Computed values

Ga3Ni9Mo2 (No. 164) was studied in DFT-PBE, where its lattice constant a equals 5.132 Å and its lattice constant c equals 8.330 Å.
ScGaAl2O6 (Cm) was studied in DFT-PBEsol, where its mean distance from the Sc site to its 4 nearest neighbours equals 1.988 Å.
Within MACE-MPA-0 (machine-learned potential), NaLiMn2S4 (Pm) (-1.5% biaxial strain in the (001) plane) is found to have an energy relative to the unstrained cell of 2.130 meV/atom and a mean in-plane stress, positive in tension of -1.039 GPa.
NbFeO4 (No. 65) was studied in DFT-PBEsol (remark: not the ground state), where its net magnetic moment equals 0.82 μB/atom.
ZnCdO2 (No. 160) ((0001) plane strained biaxially by -1%) was studied in PET-OMat-S (machine-learned potential), where its volume equals 14.4 Å³/atom.
ReMo3S5Se3 (No. 156) ((0001) plane strained biaxially by +0.8%) was studied in PBE+D3(BJ), where its volume equals 18.4 Å³/atom.
Within DFT (r2SCAN), TiHfPb3O7 (No. 107) is found to have a formation energy of -2.41 eV/atom.
Cd6Se5Te (R3) (+3% uniaxial strain along [0001]) was studied in DFT-PBEsol, where its mean transverse strain equals -0.919 %.